We ran EAM (force field) on tetragonal Ta2AuAl in I4/mmm (remark: doubtful: it relaxed to a cell whose proportions differ from the given one's by over 8%) and found that its volume is 18 Å³ per atom.
When cubic MgTiPtIr in F-43m is calculated with r2SCAN meta-GGA, the formation energy is -0.8 eV per atom.
When monoclinic Ag2In2Zr2TeSe5 in Pm is calculated with r2SCAN meta-GGA, the computed band gap is 0.5 eV.
We ran r2SCAN meta-GGA on MnP-type WP (remark: without LO-TO splitting) and found that its highest zone-center phonon is 427 cm⁻¹.
We ran r2SCAN+rVV10 on BaMnSO in P21/m (+1% biaxial strain in the (010) plane) and found that its magnetic moment is 0.0 μB per atom.
When tetragonal LaPdZnGa2 in I-4m2 is calculated with PET-OMat-S (machine-learned potential) (remark: without LO-TO splitting), the highest zone-center phonon is 202 cm⁻¹.
We ran HSE06 hybrid DFT on tetragonal CaScTaPt2 in I-4m2 and found that its computed band gap is 0.0 eV.
We ran rVV10 on monoclinic LuSbI6 in C2 ((001) in-plane biaxial strain of +2%, no out-of-plane cell relaxation) and found that its lowest optical phonon at the zone centre (negative if imaginary) is 31.89 cm⁻¹.
When cubic Pt3Cd in Pm-3m is calculated with OFR2, the volume is 16 Å³ per atom.
We ran r2SCAN meta-GGA on tetragonal V2In in I4/mmm (under biaxial strain of -1% in the (001) plane) and found that its lattice constant a is 3.153 Å, its lattice constant c is 9.471 Å, its density is 7.644 g/cm³, its mean distance to the nearest neighbour is 2.612 Å, its shortest distance from In to its first shell of neighbours is 2.884 Å and its longest distance from In to its first shell of neighbours is 3.153 Å.
We ran RPA@r2SCAN on SrNiF6 in R-3 (remark: doubtful: it includes the strain energy of another functional's geometry) and found that its formation energy is -2.5 eV per atom.
When trigonal BaSrCu2Zn2 in P-3m1 is calculated with DFT (PBEsol), the shear modulus (Hill average) is 13.18 GPa, the Young's modulus (Hill average) is 35.80 GPa, the elastic constant C11 is 68.61 GPa, the elastic constant C12 is 42.36 GPa, the elastic constant C13 is 31.38 GPa and the elastic constant C33 is 45.83 GPa.
When monoclinic Pd5Sn in C2/m (under biaxial strain of +3% in the (010) plane) is calculated with r2SCAN+SOC, the computed band gap is 0.0 eV.
When WCo3Al2 in P4/mmm (+0.75% biaxial strain in the (001) plane) is calculated with HSE06 hybrid DFT, the density of states within about 0.2 eV of the Fermi level is 0.166 states/eV per atom, the energy relative to the unstrained cell is 2.068 meV/atom and the mean in-plane stress, positive in tension is 3.772 GPa.
When hexagonal VMo3N4 in P-6m2 is calculated with SOGGA11, the computed band gap is 0.0 eV.
We ran r2SCAN meta-GGA on monoclinic SrSnHgO2Cl2 in Cm and found that its static dielectric constant is 13.
When triclinic Cu2InGaTe2Se2 in P1 is calculated with r2SCAN+D4, the formation energy is -0.4 eV per atom.
When trigonal VMoN2 in P-3m1 is calculated with DFT (PBEsol), the phonon-limited resistivity at 300 K is 17 μΩ cm.
We ran PET-OMat-S (machine-learned potential) on cubic MgNi4Sb in F-43m and found that its longitudinal speed of sound in a polycrystal is 4.922 km/s, its transverse speed of sound in a polycrystal is 2.430 km/s and its elastic Debye temperature is 340.3 K.
We ran SOGGA on KNa2Au3BiSb in R3m and found that its formation energy is -0.3 eV per atom.
When monoclinic TaNbW2C2 in Pm is calculated with DFT-LDA, the density of states within about 0.2 eV of the Fermi level is 0.395 states/eV per atom.
We ran OFR2 on triclinic SrCaCl2Br2 in P-1 and found that its volume is 29 Å³ per atom.
We ran SevenNet-l3i5 (machine-learned potential) on LiCd2AlSe4 in I-4 and found that its shear modulus (Hill average) is 14.35 GPa, its Young's modulus (Hill average) is 38.13 GPa, its elastic constant C11 is 48.96 GPa, its elastic constant C12 is 32.14 GPa, its elastic constant C13 is 30.50 GPa and its elastic constant C33 is 49.39 GPa.
We ran r2SCAN meta-GGA on rhombohedral Mg2Cd3S4Te in R3m and found that its lowest optical phonon at the zone centre (negative if imaginary) is 28.63 cm⁻¹.